Calculations on the reaction OH* + OctSH → C8H17S* + H2O (OctSH = 1-octanethiol) on amorphous HfO₂ film surface with an areal OH density of 6.7/nm² (2.39 nm² cell) with r²SCAN+rVV10 (remark: one patch of a glass that a learned potential made) yield a Bader partial charge on the reacting Hf atom in the transition-state structure of 2.70 e, a Bader partial charge on the reacting O atom in the transition-state structure of -1.23 e, a Bader partial charge on the reacting S atom in the transition-state structure of -0.50 e and a Bader partial charge on the reacting H atom in the transition-state structure of 0.40 e.